{"compound": "MgTi2S4", "space_group": "C2/m", "method": "r²SCAN", "mean net atomic charge of Mg from Bader analysis [e]": 1.70, "mean net atomic charge of Ti from Bader analysis [e]": 1.70, "mean net atomic charge of S from Bader analysis [e]": -1.28}
{"compound": "K2MnSnTe4", "space_group": "I-42m", "method": "r2SCAN+rVV10", "ab-plane hole mass [mₑ]": 1.2, "hole effective mass along the c axis [mₑ]": 1.4}
{"compound": "AlTaO4", "space_group": "P21/c", "method": "r²SCAN", "mean net atomic charge of Al from Bader analysis [e]": 2.60, "mean net atomic charge of Ta from Bader analysis [e]": 3.08, "mean net atomic charge of O from Bader analysis [e]": -1.42}
{"compound": "TlCoUS3", "space_group": "Cmcm, orthorhombic", "method": "r²SCAN", "formation energy from the elements [eV atom⁻¹]": -1.2}
{"compound": "ZrIrB4", "space_group": "Pbam, orthorhombic", "method": "r²SCAN", "450 nm reflectance [%]": 46, "550 nm reflectance [%]": 46, "633 nm reflectance [%]": 50, "650 nm reflectance [%]": 51}
{"compound": "Pd5PtBi2", "space_group": "Pbam, orthorhombic", "method": "r²SCAN", "formation energy from the elements [eV atom⁻¹]": -0.2}
{"compound": "CdSb2O6", "space_group": "P-31m, trigonal", "method": "r²SCAN", "number of 2p electrons per oxygen atom in filled states": 5.1, "DOS-weighted average of E − E_VBM over occupied O 2p states [eV]": -2.09}
{"compound": "Y2IrSi2", "space_group": "C2/m", "method": "r²SCAN", "elastic constant C44 [GPa]": 86.1, "elastic constant C55 [GPa]": 68.6, "elastic constant C66 [GPa]": 91.4, "elastic constant C15 [GPa]": -10.7, "elastic constant C25 [GPa]": 1.2, "elastic constant C35 [GPa]": 5.7}
{"compound": "BaSrTiO4", "space_group": "I4mm, tetragonal", "method": "r²SCAN", "electron DOS mass mde [mₑ]": 2.0, "electron effective density of states (Nc) at 300 K [cm^-3]": 7.1e+19, "gap to the next-higher conduction band [eV]": 0.80, "effective mass (holes) [mₑ]": 2.1, "hole DOS effective mass [mₑ]": 7.0, "VB effective density of states at 300 K [cm^-3]": 4.7e+20}
{"compound": "Y12Rh6In", "space_group": "Im-3, cubic", "method": "r²SCAN", "V/N [Å³/atom]": 26}
{"compound": "Ta4AlB10", "space_group": "P6/mmm, hexagonal", "method": "r²SCAN", "L* (CIELAB colour)": 82, "a*": 3, "CIELAB b*": 7, "CIELAB chroma": 7}
{"compound": "Sr2YIrO6", "space_group": "Fm-3m, cubic", "method": "r²SCAN", "real part of the dielectric function at 633 nm": 4.5, "ε″(633 nm)": 0.25}
{"compound": "Li8CoO5F", "space_group": "P1, triclinic", "method": "r2SCAN+U", "minimum Co–O interatomic distance [Å]": 1.80, "minimum Li–O interatomic distance [Å]": 1.85, "minimum Li–F interatomic distance [Å]": 2.01}
{"compound": "Fr2TlPdF6", "space_group": "Fm-3m, cubic", "method": "r2SCAN shifted to the HSE06 gap", "direct absorption coefficient at 589 nm [per μm]": 12, "ideal PCE at 0.5 μm absorber thickness (direct transitions only) [%]": 22.9}
{"compound": "FePO4", "space_group": "P-1, triclinic", "method": "r2SCAN+U", "⟨V_Bader⟩(Fe) [Å³]": 8.8, "⟨V_Bader⟩(P) [Å³]": 2.8, "⟨V_Bader⟩(O) [Å³]": 15.8}
{"compound": "AuGe", "space_group": "Fddd", "method": "r²SCAN", "450 nm reflectance [%]": 77, "550 nm reflectance [%]": 78, "633 nm reflectance [%]": 78, "650 nm reflectance [%]": 79}
{"compound": "Cs3TeSe", "space_group": "P-6, hexagonal", "method": "r2SCAN+rVV10", "V/N [Å³/atom]": 47}
{"compound": "Y3CuAg2", "space_group": "P4/mmm, tetragonal", "method": "r²SCAN", "mean net atomic charge of Y from Bader analysis [e]": 1.56, "mean net atomic charge of Cu from Bader analysis [e]": -1.59, "mean net atomic charge of Ag from Bader analysis [e]": -1.55}
{"compound": "CoP4O12", "space_group": "P-1, triclinic", "method": "HSE06", "maximum absolute site-projected moment within Co spheres [μB]": 3.19, "maximum absolute site-projected moment within O spheres [μB]": 0.35}
{"compound": "MnCmOTe2", "space_group": "C2/m, monoclinic", "method": "r²SCAN", "density of states at the Fermi level [per eV per atom]": 0.22}
{"compound": "NiAu2Zn", "space_group": "P4mm, tetragonal", "method": "r²SCAN", "real part of the dielectric function at 633 nm": -7.3, "ε″(633 nm)": 15}
{"compound": "La2IrAu3Al4", "space_group": "P-4m2, tetragonal", "method": "r²SCAN", "DOS at EF with SOC [per eV per atom]": 0.53}
{"compound": "RbCaCdF6", "space_group": "Imma, orthorhombic", "method": "r²SCAN", "calculated VBM–CBM gap [eV]": 0.6}
{"compound": "KN2", "space_group": "C2/m, monoclinic", "method": "HSE06", "calculated lowest direct bandgap [eV]": 1.42}